HSE06+D3(BJ) predicts that Sn2PtS3Se3 in P3m1, trigonal (-2.4% [0001] uniaxial strain) has a mean atomic volume of 21.1 Å3/atom.
r²SCAN+D3(BJ) gives Zr2PdAl3 in R-3m a mean atomic volume of 17.1 Å3/atom.
PET-OMAD-S (machine-learned potential) predicts that MgGeN2 (magnesium germanium nitride) in R-3m, rhombohedral has an E_f of -0.52 eV per atom.
RPA@r²SCAN gives LiMgHgP in F-43m, cubic an E_f of -0.34 eV per atom.
PET-MAD-S 1.6 (machine-learned potential) predicts that Sc4N3 in Pm-3m has an incompressibility of 170 GPa.
When VB2 (P6/mmm) is measured, the Debye temperature is 880 K. GGA-PBEsol predicts that VB2 in R-3m has a Debye characteristic temperature from elastic data of 974.5 K.
When unstrained BaO (NaCl type, Fm-3m) is measured, the smallest direct gap is 3.98 eV (single crystal, 2 K, direct gap at X point). HSE gives rock-salt BaO in Fm-3m (+0.8% uniaxial strain along [001]) a calculated minimum direct band gap of 3.281 eV, a strain energy of 0.400 meV per atom and a σ (uniaxial, tension positive) of 0.741 GPa.
r²SCAN0 gives InGa5Sb6 in R3, rhombohedral (biaxially strained by +2% in the (0001) plane, cell otherwise fixed) a calculated minimum direct band gap of 1.066 eV.
PET-MAD-S 1.6 (machine-learned potential) predicts that Hf3N in R-3c, rhombohedral (remark: without LO-TO splitting) has a highest phonon wavenumber at q = 0 (without LO–TO splitting) of 522 cm⁻¹.
BEEF-vdW predicts that La3GeSe2 in C2/m, monoclinic has a calculated bandgap of 0.00 eV.
HSEsol gives SrZrSi2O7 in C2, monoclinic (-1% biaxial strain parallel to (001)) a calculated minimum direct band gap of 6.635 eV.
GGA-PBEsol predicts that TiZn2Si in P4/mmm has a bulk resistivity at room temperature of 7.9 μΩ cm.